{"formula": "monoclinic HfO2", "sg": "P21/c", "case": "Ca on Hf's site next to Nb on Hf's site, charge 0, spin 1/2, about C1 symmetry, nucleus: Hf with 7 O at 2.04 to 2.20 Å, 2.09 Å from the atom with the most spin", "xc": "PBEsol on HSE06 geometries", "remark": "this charge is never the stable one; the isotropic part lacks core polarization", "isotropic ¹⁷⁷Hf hyperfine coupling a [MHz]": -16.5, "axial ¹⁷⁷Hf hyperfine coupling b (A∥ = a + 2b) [MHz]": -0.44}